First-principles data

Task: estimate the the study of a defect (r2SCAN, against HSE06's band edges) result for a Mg_{i} center in beta-Si3N4.
Answer: ΔHf of the defect at EF = E_VBM + Eg/2 in its most favorable growth limit 3.12 eV and interstitial formation energy at mid-gap (elemental reference) 2.14 eV

Q: What does the study of a defect (r2SCAN, against HSE06's band edges) give for a Li_{i} center in ZnIn4P4S in R3m, #160?
A: The ΔHf of the defect at EF = E_VBM + Eg/2 in its most favorable growth limit is 0.12 eV and the interstitial formation energy at mid-gap (elemental reference) is -1.16 eV.

Task: estimate the the study of a defect (r2SCAN, against HSE06's band edges) result for a Li_{i} center in Al2SbP in I-42d, #122.
Answer: ΔHf of the defect at EF = E_VBM + Eg/2 in its most favorable growth limit 0.42 eV and interstitial formation energy at mid-gap (elemental reference) -0.42 eV

Q: What does the study of a defect (r2SCAN, against HSE06's band edges) give for a S_{i} center in Zn2TaN3 in Cmc2_1, #36?
A: The ΔHf of the defect at EF = E_VBM + Eg/2 in its most favorable growth limit is 4.85 eV and the interstitial formation energy at mid-gap (elemental reference) is 2.88 eV.

Q: What does the study of a defect (r2SCAN, against HSE06's band edges) give for an As_{i} center in alpha-Al4SiC4?
A: The ΔHf of the defect at EF = E_VBM + Eg/2 in its most favorable growth limit is 6.81 eV and the interstitial formation energy at mid-gap (elemental reference) is 5.94 eV.

Q: What does the study of a defect (r2SCAN, against HSE06's band edges) give for a Cr_{Ga} center in GaAl7O12 in R-3, #148?
A: The ΔHf of the defect at EF = E_VBM + Eg/2 in its most favorable growth limit is 0.01 eV.

Q: What does the study of a defect (r2SCAN, against HSE06's band edges, with one trapped carrier's self-interaction removed) give for a Ga_{Si} center in keatite (SiO2) in P4_32_12, #96?
A: The ΔHf of the defect at EF = E_VBM + Eg/2 in its most favorable growth limit is 0.96 eV.

Task: estimate the the study of a defect (r2SCAN, against HSE06's band edges) result for interstitial N in 3C-SiC in F-43m.
Answer: ΔHf of the defect at EF = E_VBM + Eg/2 in its most favorable growth limit 5.86 eV and interstitial formation energy at mid-gap (elemental reference) 4.06 eV

Q: What does the study of a defect (r2SCAN, against HSE06's band edges) give for interstitial O in Cu2ZnGeTe4 in I-4?
A: The ΔHf of the defect at EF = E_VBM + Eg/2 in its most favorable growth limit is 1.93 eV and the interstitial formation energy at mid-gap (elemental reference) is -0.75 eV.

Q: What does the study of a defect (r2SCAN+rVV10, against HSE06's band edges) give for a Sn_{As} center in ZnInAsSe in R3m, #160?
A: The ΔHf of the defect at EF = E_VBM + Eg/2 in its most favorable growth limit is 1.43 eV.

Task: estimate the the study of a defect (r2SCAN, against HSE06's band edges, with one trapped carrier's self-interaction removed) result for a Ca_{Ga} center in GaAl7N8 in Cm, #8.
Answer: ΔHf of the defect at EF = E_VBM + Eg/2 in its most favorable growth limit 2.45 eV

Task: estimate the the study of a defect (r2SCAN, against HSE06's band edges) result for a Bi_{Si} center in Be2GeSiN4 in I-4, #82.
Answer: ΔHf of the defect at EF = E_VBM + Eg/2 in its most favorable growth limit 5.60 eV

Q: What does the study of a defect (r2SCAN, against HSE06's band edges) give for a Te_{i} center in α-Y2Si2O7 in P-1, #2?
A: The ΔHf of the defect at EF = E_VBM + Eg/2 in its most favorable growth limit is 5.36 eV and the interstitial formation energy at mid-gap (elemental reference) is 5.36 eV.

Task: estimate the the study of a defect (r2SCAN, against HSE06's band edges) result for a B_{P} center in Cd2SnSiP4 in I-4, #82.
Answer: ΔHf of the defect at EF = E_VBM + Eg/2 in its most favorable growth limit 2.81 eV

Q: What does the study of a defect (r2SCAN, against HSE06's band edges) give for a Ca_{i} center in Ca5Ga6O14 in Cmc2_1, #36?
A: The ΔHf of the defect at EF = E_VBM + Eg/2 in its most favorable growth limit is 0.16 eV and the interstitial formation energy at mid-gap (elemental reference) is -2.64 eV.

Task: estimate the the study of a defect (r2SCAN, against HSE06's band edges) result for a S_{i} center in Al2CO in R-3m, #166.
Answer: ΔHf of the defect at EF = E_VBM + Eg/2 in its most favorable growth limit 5.23 eV and interstitial formation energy at mid-gap (elemental reference) 3.12 eV